## Sc-doped m-Hf₀.₂₅Zr₀.₇₅O₂ (P21/c), 12.5 cat% Sc, with 3.12% compensating O vacancies, no applied stress, one SQS realization with cell contents Zr₂₁Hf₇Sc₄O₆₂
r2SCAN+rVV10 results
effective coordination number of Sc: 6.2
d_mean(Sc), bond length: 2.123 Å
effective coordination number of Zr: 6.6
d_mean(Zr), bond length: 2.135 Å
effective coordination number of Hf: 6.5
d_mean(Hf), bond length: 2.117 Å